Simulation summary

RPBE//rev-vdW-DF2 gives SiH₃/TaSi₂(101̄2) (Si termination, N(CH₃)₂ precoverage 3.9 nm⁻²) (1.53 nm² cell) (remark: the same calculation in rev-vdW-DF2 missed its lab check on clean surfaces; the surface itself rearranges; the layer rearranges into a higher form than its reference, and a lower one may exist) a ΔE_form (ref. SiH₄(g) and H₂(g)) of 0.29 eV and a change in E_ads with respect to the pristine surface (positive = less strongly bound) of 0.66 eV. r2SCAN gives Al on Ga's site near the interface of amorphous Al2O3 on amorphous InGaZnO4 (0.4 Å into the amorphous InGaZnO4 from interface 1, at a site bonded to 4 O, Fermi level at the VBM of amorphous InGaZnO4, against fcc Al and α-Ga) (remark: one site in one model; not checked against measurements) a formation energy, charge state 0 of -2.68 eV. DD-PBE0 predicts that H interstitial in amorphous In-Sc-O (In:Sc = 5:1) (mean over sites, Fermi level at the conduction band minimum, against ½H2) (remark: a learned potential made the glass; not checked against measurements; some of its traps are shallow in r2SCAN, and may ionise in a larger cell) has a formation energy of the defect in the -1 charge state of 0.41 eV. r2SCAN+rVV10//rev-vdW-DF2 gives SiH₂CH₃ adsorbate on the Si-terminated (011) surface of PtSi (axis setting b < a < c) precovered with 6.3 Cl atoms per nm² (1.58 nm² cell) (remark: the same calculation in rev-vdW-DF2 missed its lab check on clean surfaces; the surface itself rearranges) a reaction energy to form it from the gases CH₄, SiH₄ and H₂ of -0.06 eV and a change in E_ads with respect to the pristine surface (positive = less strongly bound) of 0.85 eV. RPBE//rev-vdW-DF2 predicts that CHC-precovered Rh(211) (3.7 CHC per nm²) with adsorbed C2 (1.07 nm² cell) (remark: the same calculation in rev-vdW-DF2 missed its lab check on clean surfaces) has a ΔE_form (ref. CH₄(g) and H₂(g)) of 4.31 eV and a change in E_ads with respect to the pristine surface (positive = less strongly bound) of 1.12 eV. HSE06 predicts that a Ga vacancy near the interface of HfO2 on GaN(0001) (6.1 Å into the GaN from interface 1, the Ga face, (0001), of GaN against HfO2, at a site bonded to 4 N, Fermi level at the VBM of GaN, against α-Ga) (remark: one site in one model; a hybrid's energy for a metal is a doubtful reference; not checked against measurements) has a formation energy, charge state 0 of 7.85 eV and a formation energy, charge state -1 of 9.24 eV. RPBE//rev-vdW-DF2 gives SiHCl₂ adsorbate on the Si-terminated (011) surface of IrSi (axis setting b < a < c) precovered with 19.1 Ir atoms per nm² (1.57 nm² cell) (remark: the same calculation in rev-vdW-DF2 missed its lab check on clean surfaces; an adsorbed state may be short-lived) a reaction energy to form it from the gases HCl, SiH₄ and H₂ of -2.50 eV. r2SCAN+rVV10//rev-vdW-DF2 predicts that OH adsorbed on the (111) face of iridium already covered with 1.9 cyclopentadienyl ligands per square nanometer (1.61 nm² cell) (remark: the same calculation in rev-vdW-DF2 missed its lab check on clean surfaces; the layer has a lower arrangement that the search missed) has a ΔE_form (ref. H₂O(g) and H₂(g)) of 0.01 eV.